[DFT-r2SCAN] hexagonal MoNbSi4 [P6_422, no. 181]: magnetic moment = 0.00 μB/atom
[DFT-r2SCAN] trigonal CuPdPt [P-3m1, no. 164]: bulk modulus = 207 GPa
[DD-r²SCANH] rhombohedral MgN2Ti [R-3m, no. 166]: excess of the least direct gap over the band gap by DD-r2SCANH = 1.15 eV
[DFT-PBEsol] rhombohedral CaO6Sr2Te [R-3, no. 148]: binding energy of a hydrogen-like donor = 36.34 meV, orbital radius of a hydrogen-like donor = 11.5 Å, static permittivity that screens a point charge = 17.4
[DFT-PBE] cubic AsCuZn [F-43m, no. 216]: formation energy = -0.04 eV/atom
[DFT-r2SCAN] MgRhZn2 [I4/mmm]: volume = 14.2 Å³/atom
[DFT-PBE] (130)-oriented orthorhombic CuTe3Zn2 surface [Cmc2_1, no. 36]: work function = 5.25 eV
[DFT-r2SCAN] monoclinic Rh3Si5Tb2 [C2/c, no. 15]: volume = 16.3 Å³/atom
[a learned potential, on a structure that the potential relaxed and DFT didn't] MgPb [R-3m]: volume by a learned potential, on a structure that it relaxed and DFT didn't = 26.34 Å³ per atom, formation energy by a learned potential, on a structure that it relaxed and DFT didn't = 0.016 eV per atom, energy above rivals by a learned potential, on a structure that it relaxed and DFT didn't = 141 meV per atom
[DFT-r2SCAN] orthorhombic MgN2Si: electronic permittivity by r2SCAN = 4.08
[r²SCAN+rVV10] 6R-TaSe2 [R3m]: theoretical band gap = 0.00 eV [experiment: TaSe2 (2H, P63/mmc): band gap 0 eV (a metal, no gap)]
[our DFT code (PBEsol)] SiO2: α-quartz with 1 Al and 1 H added, and 2 O and 1 Si removed, in charge state +2, structure be6b2f: energy from the start = -1.15 eV
[DFT-r2SCAN] orthorhombic CaF8Nd8S9 [Amm2, no. 38]: volume = 18.8 Å³/atom
[DFT-r2SCAN] monoclinic AlO8ReW [P2_1/m, no. 11]: formation energy = -2.27 eV/atom
[r²SCAN+rVV10] orthorhombic Cs2PdPt2S4 [Fmmm, no. 69]: volume = 26.1 Å³/atom
[DFT-r2SCAN] (0001)-oriented hexagonal Ga3Hf3Nb2 surface [P6_3/mcm, no. 193]: work function = 3.64 eV
[r²SCAN+rVV10] (0001)-oriented rhombohedral O3PbSn surface [R-3, no. 148]: semilocal ionisation energy = 5.19 eV, semilocal electron affinity = 1.78 eV
[r²SCAN+rVV10] (11-20)-oriented trigonal ordered Cd0.5Zn0.5Se0.5S0.5 surface [P3m1, no. 156]: surface energy = 0.51 J/m2
[r²SCAN+rVV10] trigonal InScTe2 [P-3m1, no. 164]: formation energy = -0.96 eV/atom
[DFT-r2SCAN] (001)-oriented tetragonal BaMgSn surface [P4/nmm, no. 129]: surface energy = 0.30 J/m2
[VASP (PBE+U)] Zn impurity in Al18Ga18N36: barrier to hole capture = 0.0525 eV, log10 of the hole capture coefficient = -5.41 cm³/s, luminescence energy = 3.13 eV
[PBEsol interface line-up with HSE06 oxide band edges] TiN/2.61 nm HfO2/0.4 nm SiO2 gate stack with 2 N in the O layer and 4 Ir in the contact atomic layer: effective work function = 4.71 eV
[DFT-r2SCAN] HfSi2 [Cmmm], (130) surface: surface energy = 1.43 J/m2
[DFT-r2SCAN] Li2PdSb [Fm-3m], (331) surface: surface energy = 0.57 J/m2